First-principles data

| Compound | Space group | System | Functional | Remark | Result |
|---|---|---|---|---|---|
| Ba$_{3}$Cl$_{2}$O$_{5}$Tb$_{2}$ | I4/mmm | (110) plane strained biaxially by +1.2% | SevenNet-l3i5 (machine-learned potential) | - | strain energy per atom 2.268 meV per atom; average in-plane stress (σ$_{xx}$ + σ$_{yy}$)/2 (tensile > 0) 1.390 GPa |
| titanium indium nitride Ti$_{2}$InN | P6$_{3}$/mmc | (0001) plane strained biaxially by +3% | PET-OMAD-S (machine-learned potential) | - | strain energy per atom 17.32 meV per atom; average in-plane stress (σ$_{xx}$ + σ$_{yy}$)/2 (tensile > 0) 6.246 GPa |
| HgS$_{2}$Te$_{3}$Zn$_{4}$ | R3m | biaxially strained by +1% in the (0001) plane, cell otherwise fixed | PET-OMAD-S (machine-learned potential) | - | strain energy per atom 1.693 meV per atom; average in-plane stress (σ$_{xx}$ + σ$_{yy}$)/2 (tensile > 0) 1.069 GPa |
| blue gold (AuIn$_{2}$) | - | sheared by +3.6% between the [001] and [110] axes | OFR2 | doubtful | strain energy per atom 1.085 meV per atom |
| Fe7InN2 | Fm-3m | +0.75% biaxial strain in the (001) plane | PET-OMat-S (machine-learned potential) | - | strain energy per atom 1.206 meV per atom; average in-plane stress (σ$_{xx}$ + σ$_{yy}$)/2 (tensile > 0) 2.185 GPa |
| MgCdSn4O6 | Pm | +1% biaxial strain in the (001) plane | MACE-MPA-0+D3(BJ) (machine-learned potential) | - | strain energy per atom 0.355 meV per atom; average in-plane stress (σ$_{xx}$ + σ$_{yy}$)/2 (tensile > 0) 0.338 GPa |
| ScHf2Fe9 | R-3m | +3% biaxial strain in the (0001) plane | PBEsol | doubtful | strain energy per atom 19.64 meV per atom |
| Ga$_{6}$S$_{3}$Se$_{2}$Te | P3m1 | uniaxial [1$\bar{1}$00] strain of +1.5%, laterally clamped | r2SCAN+D3(BJ) | - | strain energy per atom 1.597 meV per atom; longitudinal stress in uniaxial tension (+) or compression (−) 1.615 GPa |
| Fe5Pt4Ni | P4/mmm | +1.5% uniaxial strain along [001] | EAM (force field) | - | strain energy per atom 0.410 meV per atom; longitudinal stress in uniaxial tension (+) or compression (−) 0.723 GPa |
| indium gallium antimonide In$_{3}$Ga$_{2}$Sb$_{5}$ | I$\bar{4}$m2 | sheared by +4.5% between the [110] and [001] axes | r2SCAN | - | strain energy per atom 6.756 meV per atom; shear component of the stress tensor 1.478 GPa |
| lanthanum tin bismuth oxide LaSn$_{2}$BiO$_{6}$ | R$\bar{3}$ | +1.5% uniaxial strain parallel to [11$\bar{2}$0] | r2SCAN | - | strain energy per atom 0.567 meV per atom; longitudinal stress in uniaxial tension (+) or compression (−) 0.845 GPa |
| L12 PtNi3 | Pm-3m | -1.5% uniaxial strain along [110] | PET-OMat-S (machine-learned potential) | - | strain energy per atom 2.233 meV per atom; longitudinal stress in uniaxial tension (+) or compression (−) -4.027 GPa |
| Mn-Co-Ni-Pd compound Mn$_{8}$Co$_{10}$NiPd | I4/mmm | (001) plane strained biaxially by -1.2% | PET-OMat-S (machine-learned potential) | - | strain energy per atom 2.447 meV per atom; average in-plane stress (σ$_{xx}$ + σ$_{yy}$)/2 (tensile > 0) -2.806 GPa |
| tungsten silicide W$_{3}$Si$_{2}$ | P4/mbm | (001) plane strained biaxially by -1% | r2SCAN+SOC | - | strain energy per atom 3.183 meV per atom; average in-plane stress (σ$_{xx}$ + σ$_{yy}$)/2 (tensile > 0) -3.613 GPa |
| calcium iron lead carbide Ca$_{2}$Fe$_{2}$Pb$_{2}$C | C2/m | (001) plane strained biaxially by -3% | PET-OMAD-S (machine-learned potential) | - | strain energy per atom 6.680 meV per atom; average in-plane stress (σ$_{xx}$ + σ$_{yy}$)/2 (tensile > 0) -1.296 GPa |
| Zr3IrCoNiAl3 | P-6 | +1.2% biaxial strain in the (0001) plane | PBEsol | doubtful | strain energy per atom 2.453 meV per atom |
| C2H12Ga2N2 | P21/c | +0.75% shear strain between [001] and [010] | PET-OMat-S+D3(BJ) (machine-learned potential) | - | strain energy per atom 0.030 meV per atom; shear component of the stress tensor 0.083 GPa |
| foordite tin niobate | - | (001) plane strained biaxially by +3% | PBEsol | - | strain energy per atom 14.13 meV per atom; average in-plane stress (σ$_{xx}$ + σ$_{yy}$)/2 (tensile > 0) 5.881 GPa |
| Fe-Co compound FeCo$_{8}$ | I4/mmm | uniaxial [110] strain of +2%, laterally clamped | EAM (force field) | - | strain energy per atom 2.754 meV per atom; longitudinal stress in uniaxial tension (+) or compression (−) 3.887 GPa |
| CdCu$_{2}$GeSe$_{2}$Te$_{2}$ | C2 | biaxially strained by -2.4% in the (010) plane, cell otherwise fixed | PBEsol | - | strain energy per atom 12.46 meV per atom; average in-plane stress (σ$_{xx}$ + σ$_{yy}$)/2 (tensile > 0) -3.363 GPa |
| hafnium cadmium carbide Hf$_{3}$CdC$_{2}$ | P6$_{3}$/mmc | (11$\bar{2}$0) plane strained biaxially by +2.4% | PET-OMAD-S (machine-learned potential) | - | strain energy per atom 14.30 meV per atom; average in-plane stress (σ$_{xx}$ + σ$_{yy}$)/2 (tensile > 0) 5.902 GPa |
| indium gold bismuth antimonide In$_{2}$Au$_{4}$BiSb | Amm2 | +1.6% uniaxial strain parallel to [010] | r2SCAN | doubtful | strain energy per atom 0.482 meV per atom |
| W-Cu compound WCu$_{5}$ | Amm2 | biaxially strained by -4.5% in the (100) plane, cell otherwise fixed | PET-OMat-S (machine-learned potential) | - | strain energy per atom 75.00 meV per atom; average in-plane stress (σ$_{xx}$ + σ$_{yy}$)/2 (tensile > 0) -24.21 GPa |
| Ag$_{2}$S$_{2}$SnTe | Cmc2$_{1}$ | +1.5% uniaxial strain parallel to [100] | AM05 | - | strain energy per atom 0.741 meV per atom; longitudinal stress in uniaxial tension (+) or compression (−) 0.587 GPa |
| chromium(III) selenide | P$\bar{3}$1c | (0001) plane strained biaxially by +3% | PET-OMat-S (machine-learned potential) | - | strain energy per atom 12.64 meV per atom; average in-plane stress (σ$_{xx}$ + σ$_{yy}$)/2 (tensile > 0) 3.124 GPa |
| CuCdGe2As4 | I-4 | +1.2% biaxial strain in the (001) plane | PBEsol | - | strain energy per atom 1.552 meV per atom; average in-plane stress (σ$_{xx}$ + σ$_{yy}$)/2 (tensile > 0) 0.794 GPa |
| Ag-Cu compound Ag$_{5}$Cu$_{3}$ | P2/m | (001) plane strained biaxially by -0.8% | PET-OMAD-S (machine-learned potential) | - | strain energy per atom 0.885 meV per atom; average in-plane stress (σ$_{xx}$ + σ$_{yy}$)/2 (tensile > 0) -1.188 GPa |
| brownmillerite In$_{2}$O$_{5}$Sr$_{2}$ | Ima2 | (100) plane strained biaxially by +0.8% | r2SCAN | - | strain energy per atom 0.876 meV per atom; average in-plane stress (σ$_{xx}$ + σ$_{yy}$)/2 (tensile > 0) 1.290 GPa |
| RaAs2O6 | P-31m | +1.6% uniaxial strain along [1-100] | PBEsol | - | strain energy per atom 1.817 meV per atom; longitudinal stress in uniaxial tension (+) or compression (−) 2.763 GPa |
| Zr-Pd-Ga compound ZrPd$_{5}$Ga | P4/mmm | uniaxial [001] strain of +2%, laterally clamped | PET-OMat-S (machine-learned potential) | - | strain energy per atom 4.016 meV per atom; longitudinal stress in uniaxial tension (+) or compression (−) 3.776 GPa |
| hexagonal strontium nickelate | P6$_{3}$/mmc | biaxially strained by +2.4% in the (11$\bar{2}$0) plane, cell otherwise fixed | PET-MAD-S 1.6 (machine-learned potential) | - | strain energy per atom 11.42 meV per atom; average in-plane stress (σ$_{xx}$ + σ$_{yy}$)/2 (tensile > 0) 6.037 GPa |
| Ti-Cu compound TiCu$_{2}$ | Cmcm | uniaxial [001] strain of +1.5%, laterally clamped | SevenNet-0 (machine-learned potential) | - | strain energy per atom 1.444 meV per atom; longitudinal stress in uniaxial tension (+) or compression (−) 2.260 GPa |